Simulation summary

## BaSrVO4 in P4/nmm, bands: r2scan, kelvin: 600
r2SCAN+DMFT on the frontier bands at 600 K, paramagnetic results
paramagnet's gap by DMFT on the frontier bands: 1.8 eV
paramagnet's lasting local moment along one axis by DMFT on the frontier bands: 1 μB

## RbTiF4 in P4/mmm, kelvin: 600
PBEsol+DMFT on the frontier bands at 600 K, paramagnetic results
paramagnet's gap by DMFT on the frontier bands: 6.8 eV
paramagnet's lasting local moment along one axis by DMFT on the frontier bands: 1 μB
instantaneous local moment along one axis by DMFT on the frontier bands: 1 μB